| compound | case | functional | remark | result |
|---|---|---|---|---|
| the reaction Al(CH3CH(CH2)CH3)3* + NiCl2* → Al(CH3CH(CH2)CH3)3Cl* + NiCl* on Al-terminated Ni2Al3(10-11) | - | RPBE//rev-vdW-DF2 | this method puts whole depositions too far uphill | reaction energy with each species adsorbed separately -0.35 eV |
| reaction Cu(dmap)* → Cu(CH3N(CH3)CH2C(CH3)O)* + H* on Al/Cu-terminated θ-CuAl2(101) | dmap: 1-dimethylamino-2-propoxide | r²SCAN+rVV10//rev-vdW-DF2 | this method puts whole depositions too far uphill | reaction energy with each species adsorbed separately 0.84 eV |
| InGaZnO₄ glass | reaction Zn-O + H2 → Zn-H + H-O of one molecule with one Zn-O bond, typical-bond average, N = 3 | r²SCAN on r²SCAN+rVV10 geometries | the same calculation in r2SCAN+rVV10 missed its lab check on reaction energies; a learned potential made the glass; the search is unsure in glasses with a metal; reducing the cations instead may be far more favourable | overall reaction energy from the free gas molecule and guest-free glass to the product (negative if downhill) 1.33 eV |
| Si(110), with one H on each top Si atom | etch step (*Si)(*SiH)Si(OH)2 + OH(g) → (*SiH)Si(OH)3 + *Si• (OH• breaking the Si-Si back bond; once the site has reacted with 1 H2O), 1.25 nm² cell | rev-vdW-DF2//r²SCAN+rVV10 | not checked against measurements | reaction energy with the separated reactants as the zero of energy -3.57 eV |
| dissociation of adsorbed CH₂C(O)CHC(O)O into adsorbed CHC(O)CHC(O)O and H on Pt(111) | - | r²SCAN+rVV10//rev-vdW-DF2 | not checked against measurements | reaction energy with each species adsorbed separately 0.18 eV |
| the reaction CNC(CH3)NC* + O* → CNC(CH2)NC* + OH* on Ni(111) | - | optB88-vdW//rev-vdW-DF2 | not checked against measurements | reaction energy with each species adsorbed separately 0.84 eV |
| cyclo[CCCH₂CH₂CCCH₂CH](ads) + O(ads) → cyclo[CCCH₂CH₂CCCHCH](ads) + OH(ads) on Ir(100) | - | RPBE//rev-vdW-DF2 | not checked against measurements | reaction energy with each species adsorbed separately -0.17 eV |
| AlHCl* dissociating to AlH* + Cl* on Al/Cu-terminated η2-CuAl(001) (b < c < a) | - | rev-vdW-DF2 | this method puts whole depositions too far uphill | reaction energy with each species adsorbed separately -0.11 eV |